First-principles data

According to r2SCAN molecular dynamics, a knocked-on nitrogen atom in Si<sub>2</sub>N<sub>2</sub>O (sinoite structure, axes c < b < a, bonded to 3 Si, 200-atom cell at 0 K, kicked along [-0.82 0.89 1], 38° from pointing at a bonded neighbour, on a line that passes 1.0 Å from the O atom 2.5 Å ahead, one trajectory after a recoil of 20.6 eV) has an excess potential energy over the defect-free crystal at t = 25.89 fs of 13.69 eV, an excess potential energy over the defect-free crystal at t = 38.94 fs of 15.89 eV, an excess potential energy over the defect-free crystal at t = 60.3 fs of 15.74 eV, an excess potential energy over the defect-free crystal at t = 87.99 fs of 15.63 eV, an excess potential energy over the defect-free crystal at t = 130.09 fs of 15.16 eV and an excess potential energy over the defect-free crystal at t = 196.18 fs of 14.98 eV.

According to rev-vdW-DF2//r2SCAN+rVV10, the reaction H2(g) + C2H5* → H* + C2H6(g) (exchange with a surface group; the molecule's H atom bonds to the surface group's C atom, and the rest of the molecule stays on the surface) at a surface In atom on InN(0001) surface with spectator H adatoms away from the reaction site (H on three top atoms in four, a neighbouring In bears H, 1.30 nm² cell) (remark: not checked against measurements) has an energy of adsorption before reaction, with negative values for bound states of -0.13 eV, a reaction energy ΔE, separated reactants → separated products of -0.17 eV, an energy change from separated reactants to products still adsorbed on the surface of -0.51 eV and a desorption energy E<sub>des</sub> (gaseous product) of 0.34 eV.